DFT results

[DFT-PBEsol] Al₅GaNi₆ (space group Cmmm): lowest q = 0 optical phonon frequency ν_opt (minus sign if imaginary) = 78.98 cm^-1
[MACE-MPA-0 (machine-learned potential)] Be₂PbS₃ (space group P-3m1): lowest q = 0 optical phonon frequency ν_opt (minus sign if imaginary) = -292.3 cm^-1
[HSE06+D3(BJ)] C₃H₅N₅ (space group P2₁/c), under 1 GPa: lowest q = 0 optical phonon frequency ν_opt (minus sign if imaginary) = 33.97 cm^-1
[MACE-MPA-0 (machine-learned potential)] Cr₃Ga₂ (space group P4/mbm) (remark: not the ground state): lowest q = 0 optical phonon frequency ν_opt (minus sign if imaginary) = -83.23 cm^-1
[MACE-MPA-0 (machine-learned potential)] Ti6CrCo5 (space group Cmmm): lowest q = 0 optical phonon frequency ν_opt (minus sign if imaginary) = 121.9 cm^-1
[r²SCAN+D3(BJ)] C10H10Cl4N2Pt (space group C2/m): lowest q = 0 optical phonon frequency ν_opt (minus sign if imaginary) = 46.71 cm^-1
[rVV10] C₁₀H₂I₂O₂S₂ (space group P2₁/c), under 3 GPa: lowest q = 0 optical phonon frequency ν_opt (minus sign if imaginary) = 12.00 cm^-1
[PET-MAD-S 1.6 (machine-learned potential)] AuBi₈Pt₃ (space group R-3): lowest q = 0 optical phonon frequency ν_opt (minus sign if imaginary) = 37.44 cm^-1
[MACE-MPA-0 (machine-learned potential)] Co₂La₃NiSn₃ (space group P-62m): lowest q = 0 optical phonon frequency ν_opt (minus sign if imaginary) = 76.92 cm^-1
[SevenNet-0 (machine-learned potential)] BaFe2Ga5 (space group Immm): lowest q = 0 optical phonon frequency ν_opt (minus sign if imaginary) = 14.64 cm^-1
[PET-OMat-S (machine-learned potential)] CrGa₂Ir₂NiTi₂ (space group P-4m2): lowest q = 0 optical phonon frequency ν_opt (minus sign if imaginary) = 82.77 cm^-1
[DFT-PBEsol] VFeCo6 (space group P-6m2) (remark: doubtful): lowest q = 0 optical phonon frequency ν_opt (minus sign if imaginary) = 144.8 cm^-1
[DFT-PBEsol] Ba6ZnAu (space group I4/mmm): lowest q = 0 optical phonon frequency ν_opt (minus sign if imaginary) = 29.81 cm^-1
[PET-OMat-S (machine-learned potential)] Co2SSe (space group I-42d): lowest q = 0 optical phonon frequency ν_opt (minus sign if imaginary) = -69.57 cm^-1
[PET-MAD-S 1.6+D3(BJ) (machine-learned potential)] C₂H₆O₆ (space group P2₁/c): lowest q = 0 optical phonon frequency ν_opt (minus sign if imaginary) = 64.67 cm^-1
[PET-OMat-S+D3(BJ) (machine-learned potential)] Hf₂S₅Se₃Sn₂ (space group P3m1): lowest q = 0 optical phonon frequency ν_opt (minus sign if imaginary) = 17.16 cm^-1
[rVV10] naphthalene (C₁₀H₈), under 0.5 GPa: lowest q = 0 optical phonon frequency ν_opt (minus sign if imaginary) = 65.63 cm^-1
[MACE-MPA-0 (machine-learned potential)] C₈Hf₂Ta₃V₃ (space group P2/m): lowest q = 0 optical phonon frequency ν_opt (minus sign if imaginary) = 93.59 cm^-1
[SCAN] Ba₂O₆SnZr (space group P4/mmm): lowest q = 0 optical phonon frequency ν_opt (minus sign if imaginary) = 83.57 cm^-1
[PET-OMat-S (machine-learned potential)] ZrHf3Si3Ge (space group Pm): lowest q = 0 optical phonon frequency ν_opt (minus sign if imaginary) = 104.1 cm^-1
[PET-OMAD-S+D3(BJ) (machine-learned potential)] BiGaO₆Te (space group P312): lowest q = 0 optical phonon frequency ν_opt (minus sign if imaginary) = 103.0 cm^-1
[hybrid DFT (HSE06)] Co2NiIn (space group P4/mmm): lowest q = 0 optical phonon frequency ν_opt (minus sign if imaginary) = 103.9 cm^-1
[DFT-PBEsol] ordered SrTe₀.₇₅S₀.₂₅ (space group Pm-3m), -1% uniaxial deformation along [001]: lowest q = 0 optical phonon frequency ν_opt (minus sign if imaginary) = 24.10 cm^-1, ε∞ (isotropic average) = 5.969, long-wavelength index of refraction (isotropic average) = 2.443
[PET-OMat-S (machine-learned potential)] Sc2Zn2SiGe (space group P-6m2): lowest q = 0 optical phonon frequency ν_opt (minus sign if imaginary) = 31.21 cm^-1